Computed values

Q: What does r²SCAN give for CaB5O7F3 (#36)?
A: The density ρ is 2.65 g/cm³, the energy relative to competing phases is -21 meV per atom and the cohesive energy of the solid is 6.42 eV per atom.

Q: What does r²SCAN give for rhombohedral indium(III) oxide?
A: The density ρ is 7.23 g/cm³, the energy relative to competing phases is 21 meV per atom and the cohesive energy of the solid is 4.49 eV per atom.
In the lab, In2O3 (R-3c) shows a density of 7.31 g/cm³ (rhombohedral, calculated from the unit cell). In the lab, In2O3 (cubic, Ia-3) shows a cohesive energy of 4.4626 eV per atom (0 K).

Q: What does r²SCAN+rVV10 give for LaAg2Bi2 (Cmcm)?
A: The density ρ is 9.90 g/cm³, the energy relative to competing phases is 30 meV per atom, the cohesive energy of the solid is 3.64 eV per atom and the DOS at the Fermi level is 0.26 per eV per atom.

Q: What does r²SCAN give for Ag16BiMg7O32 (#82)?
A: The density ρ is 6.65 g/cm³, the energy relative to competing phases is 83 meV per atom, the cohesive energy of the solid is 3.50 eV per atom and the DOS at the Fermi level is 0.15 per eV per atom.

Q: What does r²SCAN give for LiSr24Ca7O32 (#160)?
A: The density ρ is 4.59 g/cm³, the energy relative to competing phases is 52 meV per atom, the cohesive energy of the solid is 5.28 eV per atom and the DOS at the Fermi level is 0.33 per eV per atom.

Q: What does PBEsol give for NbRe (Cmmm)?
A: The density ρ is 14.63 g/cm³, the energy relative to competing phases is 122 meV per atom and the DOS at the Fermi level is 0.57 per eV per atom.
Experimentally, Nb0.5Re0.5 (alloy, σ, P42/mnm) has a density of 14.4 g/cm³.

Task: estimate the r²SCAN+U result for CoO2 (cobalt dioxide) (#58).
Answer: density ρ 6.03 g/cm³, energy relative to competing phases 128 meV per atom and DOS at the Fermi level 0.02 per eV per atom

Task: estimate the r²SCAN+rVV10 result for RbAuBi2 (#63).
Answer: density ρ 8.38 g/cm³, energy relative to competing phases 105 meV per atom, cohesive energy of the solid 2.62 eV per atom and DOS at the Fermi level 0.43 per eV per atom